hydroxylated monoclinic HfO2(-111), with 2.3 terminal OH and 2.3 bridging OH per nm², reaction [C6H6N]* + MoCl5 → Cl* + [C6H6N]MoCl4 at a full inhibitor layer of aniline (bound by aniline + OH* → C6H6N* + H2O; 4.6 per nm²), 1.31 nm² cell, gas at 10 Pa / transition-state theory on rev-vdW-DF2//r2SCAN+rVV10 (remark: not checked against measurements; a higher saddle may lie on the way; an unconfirmed saddle; with estimated vibrations) / log10 of the site-normalized net reaction rate in s⁻¹ at 250 °C, with competing channels neglected -29.2 / log10 of the site-normalized net reaction rate in s⁻¹ at 400 °C, with competing channels neglected -22.9 / log10 of the site-normalized net reaction rate in s⁻¹ at 550 °C, with competing channels neglected -18.8
bare Ru(10-10) slab, reaction [C6H5N]H* + Hf(NMe2)4 → [C6H5N]Hf(NMe2)3* + HNMe2 (Hf(NMe2)4 = tetrakis(dimethylamido)hafnium) at a full inhibitor layer of aniline (bound by aniline → C6H6N* + ½ H2; 3.3 per nm²), A = 0.92 nm² per cell / r2SCAN+rVV10 (remark: r2SCAN+rVV10's magnetism here may be an artefact) / min of the two reacting H-N distances at the TS 1.30 Å / longer active H-N distance in the transition state 1.33 Å / min of the two reacting Hf-N distances at the TS 2.24 Å / longer active Hf-N distance in the transition state 2.36 Å
α-cristobalite SiO2(101) with 4.9 Si-H per nm², reaction Si-H* + Ru(PhEt)(Et-chd) → Si-Ru(PhEt)(Et-chd·H)* (Ru(PhEt)(Et-chd) = (1-ethyl-1,4-cyclohexadiene)(ethylbenzene)ruthenium), 1.63 nm² cell / rev-vdW-DF2//r2SCAN+rVV10 (remark: not checked against measurements) / E(adsorbed products) − E(separated reactants), with the surface annealed -0.34 eV
bare Cu(111), reaction C2F3O2* + H2 → CF3COOH + H* at a full inhibitor layer of CF3COOH (bound by CF3COOH → C2O2F3* + ½ H2; 6.1 per nm²), 1.48 nm² cell, gas at 10 Pa / transition-state theory on rev-vdW-DF2//r2SCAN+rVV10 (remark: r2SCAN+rVV10 missed its lab check on layers' densities and losses) / log10 of the site-normalized net reaction rate in s⁻¹ at 150 °C, with competing channels neglected -6.1 / log10 of the site-normalized net reaction rate in s⁻¹ at 250 °C, with competing channels neglected -4.4 / log10 of the site-normalized net reaction rate in s⁻¹ at 350 °C, with competing channels neglected -3.3 / log10 of the site-normalized net reaction rate in s⁻¹ at 450 °C, with competing channels neglected -2.5
bare W(110) slab, reaction Hf(MeCp)2Me2 → Hf(MeCp)Me2* + MeCp* (Hf(MeCp)2Me2 = dimethylbis(methylcyclopentadienyl)hafnium) at a full inhibitor layer of acetic acid (bound by AcOH → C2H3O2* + ½ H2; 7.4 per nm²), less one molecule per cell,, A = 1.48 nm² per cell / r2SCAN+rVV10 (remark: not checked against measurements; a surface atom is drawn up, over an unknown barrier; from a constrained structure, not a true saddle; its electronic state is in doubt; the inhibitors move aside, over an unknown barrier) / activation energy from the adsorbed state 6.85 eV
O-terminated TiN(111) (a complete O layer on the sites of the next N layer, H on a third of the O) carrying the product of O-H* + MoF6 → O-MoF5* + HF, H2 adsorbed, A = 0.93 nm² per cell / transition-state theory on r2SCAN+rVV10 (remark: not checked against measurements) / Arrhenius parameter E_a of molecular desorption at 250 °C 0.01 eV / base-10 logarithm of the Arrhenius A factor for non-dissociative desorption in s⁻¹ at 250 °C 12.5 / log10[k_des,mol (s⁻¹)] at 150 °C 12.3 / log10[k_des,mol (s⁻¹)] at 250 °C 12.4 / log10[k_des,mol (s⁻¹)] at 350 °C 12.4 / log10[k_des,mol (s⁻¹)] at 450 °C 12.4